Calculated properties

formula  space group  method  net moment [μB per atom]
cubic Cs2LaPuO6  Fm-3m, No. 225  r²SCAN+U  0.00
trigonal Rb3KHg2F9  P-3m1, No. 164  DFT-r2SCAN  0.07
monoclinic Tl2PaI4Br2  C2/m, No. 12  r²SCAN+rVV10  0.11
tetragonal CuNi2F6  P42/mnm, No. 136  r²SCAN+U  0.00
orthorhombic Zr3Bi2  Pnma, No. 62  r²SCAN+rVV10  0.00
tetragonal YbTe2  P4/nmm, No. 129  r²SCAN+rVV10  0.00
rhombohedral La2CoNi3  R-3m, No. 166  DFT-r2SCAN  0.00
monoclinic SrCu2F6  C2/m, No. 12  DFT-r2SCAN  0.00
La5GaBi2  Pbam  r²SCAN+rVV10  0.38
Sc4Co3Ga  P4/mmm  DFT-r2SCAN  0.00
CsEuW2O8  C2/c  DFT-r2SCAN  0.00
monoclinic AgPd2Br6  C2/c, No. 15  r²SCAN+rVV10  0.00
trigonal triniobium octachloride  P-3m1, No. 164  r²SCAN+rVV10  0.00
NaTl2VCl6  C2/m  r²SCAN+U+rVV10  0.00
hexagonal Sc5MgGa3  P63/mcm, No. 193  DFT-r2SCAN  0.00
rhombohedral LiCr2AsO6  R3, No. 146  r²SCAN+U  0.60
monoclinic Hf4MnNiP2  Pm, No. 6  DFT-r2SCAN  0.00
orthorhombic chromium(III) oxide chloride  Pmmn, No. 59  r²SCAN+U+rVV10  1.00
Li3V2(HPO4)2(PO4)2  P1  r²SCAN+U  0.11
MnWO4  P2/c  r²SCAN+U  0.00
AgMnF5  C2/c  r²SCAN+U  0.43
cubic Fe2IrGe  F-43m, No. 216  DFT-r2SCAN  1.40
monoclinic Ti5Co2  C2/c, No. 15  DFT-r2SCAN  0.00
tetragonal Ba4As2P  I-42d, No. 122  r²SCAN+rVV10  0.08
Sc4TiAl3  P4/mmm  DFT-r2SCAN  0.45
alpha-AgCuPO4  -  DFT-r2SCAN  0.00
cubic U3Co3Sb4  I-43d, No. 220  DFT-r2SCAN  0.30
cubic Rb4CaPu3O12  Im-3m, No. 229  r²SCAN+U  0.30
tetragonal Cs3CuBr5  I422, No. 97  r²SCAN+U+rVV10  0.11
Fr2LiYbBr6  Fm-3m  r²SCAN+rVV10  0.00
rhombohedral Cs2ScTe3O12  R-3m, No. 166  DFT-r2SCAN  0.06
monoclinic AgCuCl4  C2/c, No. 15  r²SCAN+rVV10  0.00